Simulation summary

According to r2SCAN+D3(BJ), SnSiO4 (space group Cmmm) (+0.8% biaxial strain in the (001) plane) has a volume of 9.9 Å³ per atom. At the DFT (PBEsol) level, MgSc2GeO6 (space group P2_1/c) shows a volume of 10.0 Å³ per atom. According to DFT (PBEsol), FeRhPtAl (space group Pmmm) has a volume of 13.5 Å³ per atom. At the PET-OMat-S (machine-learned potential) level, MoCrBi4 (space group C2) shows a bulk modulus of 56 GPa. According to DFT (PBEsol), ordered W0.5Mo0.5N (space group P-3m1) (+1% biaxial strain in the (0001) plane) has a strain normal to the (0001) plane of -0.645 %. According to r2SCAN meta-GGA, Na2MgC2O6 (space group R-3) (at 2.5 GPa) (remark: doubtful) has a hole mass (harmonic mean over directions) of 6.306 m_e. According to DFT (PBE), scandium aluminate (space group R3c) (+1% biaxial strain in the (0001) plane) has a calculated band gap of 4.54 eV. At the DFT (PBE) level, SrGeTeS6 (space group P312) shows a volume of 25.6 Å³ per atom.